[r²SCAN-D4//ωB97X-D3(BJ)] an intermediate of the gas-phase oxidative addition W(CO)5 + GeH4 → WH(GeH3)(CO)5, singlet, with both the old and the new bonds (remark: not checked against measurements): relative enthalpy ΔH at 298 K (isolated reactants taken as zero) = -84.8 kJ mol⁻¹
[r²SCAN-D4//ωB97X-D3(BJ)] intermediate of the gas-phase ligand exchange Hf(N(CH3)2)4 + AlH(CH3)2 → HfH(N(CH3)2)3 + Al(N(CH3)2)(CH3)2, singlet, with both the old and the new bonds (remark: not checked against measurements): relative enthalpy ΔH at 298 K (isolated reactants taken as zero) = -160.5 kJ mol⁻¹
[r²SCAN-D4//ωB97X-D3(BJ)] the reactant complex of the gas-phase protolysis Ta(CH3)3Cl2 + HCOOH → Ta(HCOO)(CH3)3Cl + HCl, singlet (remark: not checked against measurements): relative enthalpy ΔH at 298 K (isolated reactants taken as zero) = -36.5 kJ mol⁻¹
[PW6B95-D3(BJ)//ωB97X-D3(BJ)] intermediate of the gas-phase oxidative addition Rh(EtCp) + H2S → RhH(EtCp)(SH), triplet, with both the old and the new bonds (remark: not checked against measurements): relative enthalpy ΔH at 298 K (isolated reactants taken as zero) = -90.4 kJ mol⁻¹
[PW6B95-D3(BJ)//ωB97X-D3(BJ)] the reactant complex of the gas-phase reaction Ru(C2H5)Cp(CO)2 + Si(NH2)(OSiH3)3 → Ru(NH2)Cp(CO)2 + Si(OSiH3)3(CH2CH3), singlet; second reactant: a molecular model of an amino group on oxide; surface modeled: silicon oxynitride (remark: not checked against measurements): relative enthalpy ΔH at 298 K (isolated reactants taken as zero) = -30.5 kJ mol⁻¹
[PW6B95-D3(BJ)//ωB97X-D3(BJ)] pre-reaction complex of Pt(acac)2 with (CH3)3CNH2 in the gas-phase protolysis giving Pt((CH3)3CNH)(acac) and Hacac, singlet; Hacac: acetylacetone (enol), acac: acetylacetonate (remark: not checked against measurements; a run didn't converge): relative enthalpy ΔH at 298 K (isolated reactants taken as zero) = -27.8 kJ mol⁻¹
[r²SCAN-D4//ωB97X-D3(BJ)] the reactant complex of the gas-phase protolysis Sc(acac)3 + HCl → Sc(acac)2Cl + Hacac, singlet; Hacac: acetylacetone (enol), acac: acetylacetonate (remark: not checked against measurements): relative enthalpy ΔH at 298 K (isolated reactants taken as zero) = -37.3 kJ mol⁻¹
[ωB97M-V//ωB97X-D3(BJ)] intermediate of the gas-phase ligand exchange Ir(hfac)(CO)2 + Si2H6 → IrH(CO)2 + CF3C(O)CHC(CF3)OSiH2SiH3, singlet, whose only reacting bonds are the old Ir-O and the new Ir-H; hfac: hexafluoroacetylacetonate (remark: not checked against measurements): relative enthalpy ΔH at 298 K (isolated reactants taken as zero) = -54.1 kJ mol⁻¹
[ωB97M-V//ωB97X-D3(BJ) (ωB97X-V for some structures)] product complex of the gas-phase ligand exchange NiH(tmeda)Cl + SiH4 → NiH2(tmeda) + SiH3Cl, triplet; tmeda: tetramethylethylenediamine (remark: not checked against measurements; a ground state's spin is unsure): relative enthalpy ΔH at 298 K (isolated reactants taken as zero) = 59.9 kJ mol⁻¹
[PBE0-D3(BJ)//ωB97X-D3(BJ)] product adduct of MoOBr2 and Si(O)(NH2)3 resulting from the gas-phase reaction between MoO2Br2 and Si(NH2)3, doublet; second reactant: a molecular model of a K centre, which is a threefold Si with an unpaired electron; surface modeled: silicon nitride (remark: not checked against measurements): relative enthalpy ΔH at 298 K (isolated reactants taken as zero) = -357.3 kJ mol⁻¹
[PBE0-D3(BJ)//ωB97X-D3(BJ)] pre-reactive complex for the protonolysis reaction In(OH)2F + H2O → In(OH)3 + HF in the gas phase, singlet (remark: not checked against measurements): relative enthalpy ΔH at 298 K (isolated reactants taken as zero) = -71.7 kJ mol⁻¹
[ωB97M-V//ωB97X-D3(BJ)] product complex of the gas-phase protolysis Pt(MeCp)(CH3)3 + HBr → Pt(CH3)3Br + MeCpH, singlet; MeCpH: 1-methylcyclopentadiene (remark: not checked against measurements): relative enthalpy ΔH at 298 K (isolated reactants taken as zero) = -46.0 kJ mol⁻¹
[PW6B95-D3(BJ)//ωB97X-D3(BJ)] the product complex of the gas-phase ligand exchange InF3 + SiH(CH3)3 → InHF2 + SiF(CH3)3, singlet (remark: not checked against measurements): relative enthalpy ΔH at 298 K (isolated reactants taken as zero) = -205.6 kJ mol⁻¹
[r²SCAN-D4//ωB97X-D3(BJ)] reactant complex of the gas-phase ligand exchange BHBr2 + BH3 → BH2Br + BH2Br, singlet (remark: not checked against measurements): relative enthalpy ΔH at 298 K (isolated reactants taken as zero) = -118.2 kJ mol⁻¹
[PBE0-D3(BJ)//ωB97X-D3(BJ)] product complex (PC) for the abstraction InF3(g) + GeH3(g) → InF2(g) + GeH3F(g), doublet (remark: not checked against measurements): relative enthalpy ΔH at 298 K (isolated reactants taken as zero) = -162.9 kJ mol⁻¹
[PW6B95-D3(BJ)//ωB97X-D3(BJ)] the reactant complex of the gas-phase ligand exchange Co(EtCp)2 + AlH3 → CoH(EtCp) + AlH2(EtCp), doublet (remark: not checked against measurements): relative enthalpy ΔH at 298 K (isolated reactants taken as zero) = -31.4 kJ mol⁻¹